DFT results

Q: What does rev-vdW-DF2 give for the surface reaction TiH(CH3)Cl2_ads + H_ads → Ti(CH3)Cl2_ads + H2_ads on Al-terminated Al3Ti(110) (remark: the saddle is only one stage's, and another may be higher; DFT didn't follow the whole path)?
A: The Ti-H separation at the saddle point for the dissociating bond is 1.75 Å, the H–H separation in the transition state for the incipient bond is 1.20 Å, the magnitude of the TS imaginary frequency with the slab atoms held fixed is 654 cm-1, the net charge on the adsorbate at the saddle point (Bader partitioning) is -1.69 e and the zero-point vibrational energy correction to the forward reaction barrier is -0.05 eV.

Task: estimate the rev-vdW-DF2 result for the reaction TiH(N(CH3)2)2Cl* → Ti(N(CH3)2)2Cl* + H* on Al-terminated γ-TiAl(110).
Answer: Ti-H separation at the saddle point for the dissociating bond 2.56 Å, magnitude of the TS imaginary frequency with the slab atoms held fixed 369 cm-1, net charge on the adsorbate at the saddle point (Bader partitioning) -1.52 e and zero-point vibrational energy correction to the forward reaction barrier -0.05 eV

Q: What does rev-vdW-DF2 give for the elementary step TiHNF* → TiNF* + H* at the N/Ti-terminated (100) surface of TiN?
A: The Ti-H separation at the saddle point for the dissociating bond is 2.20 Å, the magnitude of the TS imaginary frequency with the slab atoms held fixed is 1239 cm-1, the net charge on the adsorbate at the saddle point (Bader partitioning) is -0.54 e and the zero-point vibrational energy correction to the forward reaction barrier is -0.05 eV.